{"compound": "CaIn2Si2", "space_group": "P-3m1", "method": "DFT-r2SCAN", "N(E) within ~0.2 eV of EF [states/eV per atom]": 0.106, "directionally averaged bare plasma frequency [eV]": 1.866, "in-plane Drude plasma frequency [eV]": 1.992, "intraband plasma frequency ωp (E ∥ c) [eV]": 1.584, "orientation-averaged ρλ product [10⁻¹⁶ Ω m²]": 81.16, "ρλ perpendicular to the c-axis [10⁻¹⁶ Ω m²]": 73.67}
{"compound": "TaIrCo4", "space_group": "F-43m", "method": "PBEsol+DMFT", "largest paramagnetic-state d-shell local moment at long times [μ_B]": 0.588, "maximum instantaneous local moment of a d shell [μ_B]": 1.545, "quasiparticle mass enhancement 1/Z": 1.792}
{"compound": "YCo", "space_group": "Cmcm, orthorhombic", "system": "lattice fixed to that of YGe", "method": "DFT-HSE06", "remark": "doubtful", "wavenumber of the lowest-lying optical phonon at the Brillouin zone centre (negative if imaginary) [cm^-1]": -43.89}
{"compound": "zinc hexafluorozirconate (ZnZrF6)", "space_group": "R-3, rhombohedral", "method": "SevenNet-l3i5 (machine-learned potential)", "remark": "doubtful; without LO-TO splitting", "highest-frequency Γ mode without LO–TO splitting [cm^-1]": 638}
{"compound": "HfAu2", "space_group": "I4/mmm, tetragonal", "method": "DFT-HSE06", "N(E) within ~0.2 eV of EF [states/eV per atom]": 0.355, "mean Fermi speed [10⁵ m/s]": 3.268}
{"compound": "SrLaIr", "space_group": "Cmcm, orthorhombic", "method": "HSEsol", "wavenumber of the lowest-lying optical phonon at the Brillouin zone centre (negative if imaginary) [cm^-1]": 27.72}
{"compound": "Te4SbAs3I4", "space_group": "Cm, monoclinic", "method": "HSE06+D3(BJ)", "reciprocal of the direction-averaged inverse hole effective mass [m_0]": 0.414, "highest phonon frequency at q = 0 for the cell used in the calculation [cm^-1]": 220.6, "formation energy referenced to the P21/m phases of TeAsI and TeSbI [meV per atom]": 4.443}
{"compound": "Zr4Sc2C3", "space_group": "C2/m, monoclinic", "method": "PET-MAD-S 1.6 (machine-learned potential)", "heat of formation [eV atom⁻¹]": -0.7}
{"compound": "Co2Si", "space_group": "Fm-3m", "expt.": "Co2Si (Pnma): band gap 0 eV (metallic, no gap)", "method": "DFT (LDA)", "calculated bandgap energy [eV]": 0.0}
{"compound": "HfZrSnC", "space_group": "P-3m1", "method": "vdW-DF-cx", "mean atomic volume [Å^3/atom]": 18}
{"compound": "Ge3Si6C", "space_group": "Cm, monoclinic", "system": "uniaxial strain ∥ [001]: +3%, transverse dimensions constant", "method": "r²SCAN+rVV10", "energy relative to the unstrained structure [meV per atom]": 11.35, "σ_uniaxial (tensile > 0) [GPa]": 6.342}
{"compound": "Ga6AlN7", "space_group": "R3m, rhombohedral", "method": "DFT-HSE06", "calculated Eg (direct) [eV]": 3.220}